First-principles data

Ca2LaYAl4Si4 (space group C2/m) by SevenNet-0 (machine-learned potential) → ΔEf -0.53 eV per atom
TaNb3Mo4 (space group P2/m) by SG4 → ΔEf -0.09 eV per atom
MgSnO3 (space group Cmcm) by DFT (PBEsol) → ΔEf -2.07 eV per atom
PuI3 (space group Cmcm) by rVV10 → ΔEf -1.59 eV per atom; vs experiment: formation enthalpy = -133 kcal/mol (298 K)
MgY2Cu2 (space group P4/mbm) by DFT (PBEsol) → ΔEf -0.23 eV per atom
Sr2Ni5PdSn (space group Cm) by DFT (PBEsol) → ΔEf -0.11 eV per atom
Ba3Cd4Au4 (space group Immm) by DFT (PBEsol) → ΔEf -0.53 eV per atom
AgSbS2 (space group P2/c) by DFT (PBEsol) → ΔEf -0.19 eV per atom; vs experiment: AgSbS2 (phase not stated): formation enthalpy = -103 kJ/mol (298 K, EMF)
Mg2NiSi (space group P63/mmc) by hybrid DFT (HSE06) (remark: doubtful: it includes the strain energy of another functional's geometry) → ΔEf -0.29 eV per atom
In3Ga3Se4Te2 (space group Cm), 2D slab, layer count 1 by r2SCAN+D3(BJ) → ΔEf -0.50 eV per atom
K3ScH4F2 (space group P-1) by DFT (r2SCAN) → ΔEf -1.44 eV per atom
BaMg2Ag2Ga2 (space group R-3m) by hybrid DFT (HSE06) (remark: doubtful: it includes the strain energy of another functional's geometry) → ΔEf -0.28 eV per atom
Ba3IrC3N3 (space group P63/m) by DFT (PBEsol) → ΔEf -0.67 eV per atom
Si4SeS3 (space group P1) by PET-OMAD-S (machine-learned potential) (remark: doubtful: it includes the strain energy of another functional's geometry) → ΔEf -0.42 eV per atom
InNbO3 (space group R-3) by DFT-LDA (remark: doubtful: it includes the strain energy of another functional's geometry) → ΔEf -2.28 eV per atom
Co6HfZr2Si6 (space group I4/mmm) by DFT (PBEsol) → ΔEf -0.87 eV per atom